crystal  symmetry  case  method  remark  result
the reaction CH3NC(CH3)NC* + O* → CH2NC(CH3)NC* + OH* on Ni(111)  -  -  harmonic transition-state theory on rev-vdW-DF2  this method missed its lab check on barriers  log10 of the forward rate coefficient in s⁻¹ per surface site at 200 °C, for unit coverages of the reactants 0.8; log10 of the forward rate coefficient in s⁻¹ per surface site at 300 °C, for unit coverages of the reactants 2.8; log10 of the forward rate coefficient in s⁻¹ per surface site at 400 °C, for unit coverages of the reactants 4.2; log₁₀(k_−1/s⁻¹), reverse step, per site with θ = 1 for each reacting adsorbate, T = 300 °C 5.0
LaRhGe2  Cmcm  r2SCAN structure, axes c < a < b  r2SCAN + spin-orbit coupling  -  ballistic conductance per unit area across the (111) plane 0.582 ×10¹⁵ S/m²